Calculated properties

We ran HSEsol on Ag substituting for Ir (13-fold site) in HfIr5Al4 (space group P4/mmm) (1 in 20) and found that its electronic DOS in a window of about ±0.4 eV centered on the Fermi energy is 0.148 states/eV per atom.
We ran r2SCAN+SOC on the Cu_Mg defect (12-fold site) in Mg-Zn-In compound Mg6ZnIn2 (space group P-62m, no. 189) (1-in-18 replacement) and found that its electronic DOS in a window of about ±0.4 eV centered on the Fermi energy is 0.365 states/eV per atom.
When the Ag_Ni defect (site 1 of 2) in Pd-Ni compound Pd5Ni3 (space group P4/mmm, no. 123) (with 16.7% silver) is calculated with LDA, the electronic DOS in a window of about ±0.4 eV centered on the Fermi energy is 1.524 states/eV per atom, the spin polarisation near the Fermi level is -39.06 %, the net μ_spin per cell is 6.397 μ_B and the highest spin magnetic moment among all atomic sites is 0.778 μ_B.
When the Li_Mg defect in Mg-Pt-Pd compound MgPt6Pd (space group Fm-3m, no. 225) (1-in-4 replacement) is calculated with PBEsol, the electronic DOS in a window of about ±0.4 eV centered on the Fermi energy is 0.977 states/eV per atom.
When the neutral V_Sr defect in strontium titanium tantalum oxide Sr2TiTaO6 (space group Fm-3m, no. 225) (30-site supercell) is calculated with HSE06, the electronic DOS in a window of about ±0.4 eV centered on the Fermi energy is 0.151 states/eV per atom.
When W2MoGe2Si4 (space group Fmm2) is calculated with rSCAN, the electronic DOS in a window of about ±0.4 eV centered on the Fermi energy is 0.131 states/eV per atom.
We ran HISS on NiAs-type CuSn (space group P6_3/mmc, no. 194) and found that its electronic DOS in a window of about ±0.4 eV centered on the Fermi energy is 0.260 states/eV per atom.
When the neutral V_Al defect in Pt-Ni-Cu-Al compound Pt3NiCuAl3 (space group R3, no. 146) (32-site supercell) is calculated with HSE06, the electronic DOS in a window of about ±0.4 eV centered on the Fermi energy is 0.306 states/eV per atom.